Calculated properties

- gaseous PtCl4, name: platinum tetrachloride: G0W0@ωB97X-D3(BJ)//ωB97X-D3(BJ) (remark: not checked against measurements) binding energy of occupied level 13 counted down from the HOMO, degenerate levels counted once 14.9 eV, binding energy of occupied level 14 counted down from the HOMO, degenerate levels counted once 15.4 eV, binding energy of occupied level 15 counted down from the HOMO, degenerate levels counted once 15.8 eV, binding energy of occupied level 16 counted down from the HOMO, degenerate levels counted once 15.8 eV, binding energy of occupied level 17 counted down from the HOMO, degenerate levels counted once 15.8 eV, binding energy of occupied level 18 counted down from the HOMO, degenerate levels counted once 16.2 eV